GGA-PBEsol gives 1L CuYP<sub>2</sub>Se<sub>6</sub> (CuInP<sub>2</sub>S<sub>6</sub> prototype) (coherent polarization reversal at fixed lattice) (remark: not checked against measurements) a switching barrier of 10.13 meV per 10-atom cell.
r²SCAN predicts that 1L CuInP<sub>2</sub>Se<sub>6</sub> (CuInP<sub>2</sub>S<sub>6</sub> prototype) (+2% in-plane biaxial strain, coherent polarization reversal, lattice parameters held fixed) (remark: not checked against measurements) has a switching barrier of 175.51 meV per 10-atom cell.